luzonite-type In3GaAs4 (P-43m) (-4.5% uniaxial strain along [110], other dimensions held) was studied in DFT (LDA), where its strain energy E_s equals 18.69 meV/atom and its longitudinal stress in uniaxial tension (+) or compression (−) equals -5.326 GPa. monoclinic Mo₄S₃Se₃Te₂ (Pm, No. 6) (biaxially strained by -3% in the (001) plane) was studied in PBE+D3(BJ), where its strain energy E_s equals 26.42 meV/atom and its mean in-plane stress σ_∥ (positive = tensile) equals -7.342 GPa. tetragonal VW₄Si₁₀ (I4/mmm, No. 139) (biaxially strained by +2% in the (100) plane) was studied in PET-OMAD-S (machine-learned potential), where its strain energy E_s equals 14.50 meV/atom and its mean in-plane stress σ_∥ (positive = tensile) equals 8.481 GPa. Cu2ZnSnSSe3 (Cm) (+3% biaxial strain in the (001) plane, other dimensions held) was studied in DFT-PBEsol, where its strain energy E_s equals 16.41 meV/atom and its mean in-plane stress σ_∥ (positive = tensile) equals 3.883 GPa. Within PET-OMat-S (machine-learned potential), a 2D form of Hf₃ZrSe₄Te₄ (in-plane strain: -1.5%, biaxial) is found to have a strain energy E_s of 3.607 meV/atom and a mean in-plane stress (σ_xx + σ_yy)/2 (negative in compression) of -0.881 N/m. A 2D form of CdMnCl₄ (+1% in-plane uniaxial strain perpendicular to the shortest lattice vector) was studied in PET-OMat-S (machine-learned potential), where its strain energy E_s equals 0.343 meV/atom and its σ_2D (uniaxial, tensile positive) equals 0.262 N/m. Within WC, tetragonal PtBi₄ (P4/nbm, No. 125) ([110], [001] shear strain component = +3.6%) (remark: doubtful: it includes the strain energy of another functional's geometry) is found to have a strain energy E_s of 0.209 meV/atom. Within SevenNet-0 (machine-learned potential), monoclinic Ta₄Ti₃C₇ (Cm, No. 8) (under biaxial strain of -3% in the (001) plane, other dimensions fixed) is found to have a strain energy E_s of 42.31 meV/atom and a mean in-plane stress σ_∥ (positive = tensile) of -22.69 GPa. orthorhombic Y₂GaSn₂As (Amm2, No. 38) (-2.4% [100] uniaxial strain) was studied in DFT-PBE (remark: doubtful), where its strain energy E_s equals 4.623 meV/atom. Within r²SCAN+rVV10, monoclinic ordered GeSe₀.₇₅Te₀.₂₅ (Pm, No. 6) (biaxially strained by -1.2% in the (001) plane) is found to have a strain energy E_s of 2.228 meV/atom and a mean in-plane stress σ_∥ (positive = tensile) of -1.131 GPa. monoclinic Li2ZrO3 (C2/c) (+3% biaxial strain in the (001) plane, other dimensions held) was studied in rigid-ion Morse (force field), where its strain energy E_s equals 14.38 meV/atom and its mean in-plane stress σ_∥ (positive = tensile) equals 6.887 GPa. Within DFT-PBE, rhombohedral NaLiNb₂O₆ (R3, No. 146) (under biaxial strain of +1% in the (101̄0) plane, other dimensions fixed) is found to have a strain energy E_s of 1.208 meV/atom and a mean in-plane stress σ_∥ (positive = tensile) of 2.010 GPa. monoclinic BiSb₃Se₄Te₂ (Pm, No. 6) (biaxially strained by +1.6% in the (001) plane) was studied in PBE+D3(BJ), where its strain energy E_s equals 3.233 meV/atom and its mean in-plane stress σ_∥ (positive = tensile) equals 1.192 GPa. Within CHGNet 0.3.0 (machine-learned potential), cubic CsPbBr3 (Pm-3m) (+2.4% uniaxial strain along [110], other dimensions held) is found to have a strain energy E_s of 1.574 meV/atom and a longitudinal stress in uniaxial tension (+) or compression (−) of 0.454 GPa. orthorhombic BaSrZr₂O₆ (Amm2, No. 38) (under biaxial strain of +2% in the (001) plane, other dimensions fixed) was studied in rigid-ion Morse (force field) (remark: doubtful), where its strain energy E_s equals 14.51 meV/atom and its mean in-plane stress σ_∥ (positive = tensile) equals 7.561 GPa. Within vdW-DF-cx, CuAlAsCl (R3m) (+2.4% biaxial strain in the (0001) plane) is found to have a strain energy E_s of 8.701 meV/atom and a mean in-plane stress σ_∥ (positive = tensile) of 2.574 GPa. Within CHGNet 0.3.0 (machine-learned potential), Ir2Co3 (Immm) (-2.25% biaxial strain in the (001) plane, other dimensions held) is found to have a strain energy E_s of 22.96 meV/atom and a mean in-plane stress σ_∥ (positive = tensile) of -14.08 GPa. Within DFT-PBEsol, trigonal Ba₃Si₆N₄O₉ (P3, No. 143) (under biaxial strain of +3% in the (0001) plane, other dimensions fixed) is found to have a strain energy E_s of 17.71 meV/atom and a mean in-plane stress σ_∥ (positive = tensile) of 6.562 GPa. rhombohedral InGa₂AlO₆ (R3, No. 146) (biaxially strained by +1% in the (0001) plane) was studied in MACE-MPA-0 (machine-learned potential), where its strain energy E_s equals 2.667 meV/atom and its mean in-plane stress σ_∥ (positive = tensile) equals 3.985 GPa. A 2D form of ordered In₀.₅Ga₀.₅Se (in-plane strain: +1.2%, biaxial) was studied in DFT-PBE, where its strain energy E_s equals 2.126 meV/atom and its mean in-plane stress (σ_xx + σ_yy)/2 (negative in compression) equals 0.825 N/m. Within DFT-PBE, MgSiN2 (R3m) (+1.5% biaxial strain in the (0001) plane) is found to have a strain energy E_s of 5.523 meV/atom and a mean in-plane stress σ_∥ (positive = tensile) of 5.310 GPa. Al2GaP3 (Cc) (+3% biaxial strain in the (001) plane, other dimensions held) was studied in r²SCAN+D3(BJ), where its strain energy E_s equals 24.34 meV/atom and its mean in-plane stress σ_∥ (positive = tensile) equals 6.094 GPa. Within DFT-PBEsol, NiAs-type molybdenum mononitride (P6₃/mmc, No. 194) (uniaxial strain ∥ [112̄0]: +3%, transverse dimensions constant) (remark: doubtful) is found to have a strain energy E_s of 15.55 meV/atom. Within PET-OMAD-S (machine-learned potential), CdHgSe2 (R3m) (-2% biaxial strain in the (0001) plane) is found to have a strain energy E_s of 5.742 meV/atom and a mean in-plane stress σ_∥ (positive = tensile) of -1.635 GPa. orthorhombic ReMoO₆ (Pmm2, No. 25) (-1.5% [010] uniaxial strain) was studied in DFT-PBEsol (remark: doubtful), where its strain energy E_s equals 5.439 meV/atom. PtNiCu2Al4 (Pmmm) (-3% biaxial strain in the (001) plane, other dimensions held) was studied in PET-OMat-S (machine-learned potential), where its strain energy E_s equals 24.00 meV/atom and its mean in-plane stress σ_∥ (positive = tensile) equals -10.37 GPa. Within MACE-MPA-0 (machine-learned potential), tetragonal Y₂CoGa₈ (P4/mmm, No. 123) (+1% [001] uniaxial strain) is found to have a strain energy E_s of 0.598 meV/atom and a longitudinal stress in uniaxial tension (+) or compression (−) of 1.039 GPa. Within DFT-PBE, PbCdSSe (P63mc) (-2.25% uniaxial strain along [0001], other dimensions held) is found to have a strain energy E_s of 3.524 meV/atom and a longitudinal stress in uniaxial tension (+) or compression (−) of -1.615 GPa. calcite-type zinc(II) carbonate (-1.2% [0001] uniaxial strain) was studied in AM05, where its strain energy E_s equals 0.426 meV/atom and its longitudinal stress in uniaxial tension (+) or compression (−) equals -1.320 GPa. Within CHGNet 0.3.0 (machine-learned potential), tetragonal Co₃Pt₂Ni₃ (P4̄m2, No. 115) (biaxially strained by -2% in the (001) plane) is found to have a strain energy E_s of 4.153 meV/atom and a mean in-plane stress σ_∥ (positive = tensile) of -2.770 GPa. Within rev-vdW-DF2, Sn2OF2 (C2/m) (+0.8% biaxial strain in the (100) plane) (remark: doubtful: the cell may not be fully relaxed) is found to have a strain energy E_s of 0.023 meV/atom and a mean in-plane stress σ_∥ (positive = tensile) of 0.341 GPa. monoclinic Rb₂CaHfSe₄ (C2/m, No. 12) (+2.4% [100] uniaxial strain) was studied in DFT-PBE, where its strain energy E_s equals 2.691 meV/atom and its longitudinal stress in uniaxial tension (+) or compression (−) equals 1.256 GPa.